First-principles data

r2SCAN run on ditantalum carbide (space group P3̄m1), Cr diffusing by the vacancy mechanism, on the Ta sublattice, in a pair with one Ta vacancy finished: Cr magnetic moment in the lowest-energy configuration = 2.56 μ_B, relaxation volume in the lowest-energy state = -5.1 Å³, nearest chromium-carbon separation in the lowest-energy state = 2.11 angstrom